ωB97M-V//ωB97X-D3(BJ) gives OsBr⁻ formation by electron attachment to gas-phase OsBr2 with loss of a neutral bromine atom (remark: not checked against measurements; includes a large, rough spin-orbit shift) a thermochemical threshold energy at 0 K of 1.78 eV.